Calculated properties

formula & space group & system & theory & result \\
\hline
In2Ga2Te3Se3 & Cm & - & PET-OMat-S+D3(BJ) (machine-learned potential) & bulk elastic modulus 31 GPa \\
orthorhombic HgO & - & uniaxial [100] strain of +1.5%, laterally clamped & r2SCAN+rVV10 & conduction-band effective mass 1.31 m₀ \\